According to DD-RSH-CAM, Sb replacing Zn in Zn4SeS3 [P-43m] (an ordered alloy) has a shortest Sb–S bond length, q = +3 of 2.37 angstrom, a Sb dopant offset from the lattice site at q = +3 of 0.06 angstrom, a shortest Sb–S bond length, q = +2 of 2.50 angstrom, a Sb dopant offset from the lattice site at q = +2 of 0.07 angstrom, a shortest Sb–S bond length, q = +1 of 2.57 angstrom and a Sb dopant offset from the lattice site at q = +1 of 0.45 angstrom.